Simulation summary

With r²SCAN+rVV10, we obtain for O vacancy near the amorphous HfO2/amorphous SiO2 interface (model 2) (0.3 Å into the amorphous HfO2 from interface 1, total charge 0, reaction: the O vacancy + H2 → 2 H on its cations) (remark: one path at one site in one model; the H2 is bound to the site; may include a change elsewhere in the stack; not checked against measurements) a relative energy of the final state (zero: separated neutral site and H2 gas molecule) of -0.54 eV.